First-principles data

formula & case & theory & a-axis length [Å] & average distance from the dopant site to its 12 nearest neighbors [Å] & volume change per atom [%] \\
\hline
L12 NbRu3 & cobalt on the ruthenium site, 4.17% Co-doped & DFT-r2SCAN & 3.862 & 2.703 & -0.708 \\